Simulation summary

cadmium germanium diphosphide chalcopyrite / an optimally tuned hybrid (PBE-based, with a spin-orbit correction) / calculated E_g^dir − E_g (optimally tuned hybrid): 0.00 eV
AlOBr (space group Pmmn) / an optimally tuned hybrid (PBE-based, with a spin-orbit correction) / calculated E_g^dir − E_g (optimally tuned hybrid): 0.21 eV